DFT results

Calculations on the O(i) defect in bixbyite Y2O3 (charge -2, atom: Y with 7 O at 2.22 to 2.51 Å, 2.2 Å from the defect) with r2SCAN meta-GGA yield a ground-state Bader charge of Y of 2.21 e and a defect-induced change in the Bader charge on yttrium of 0.01 e.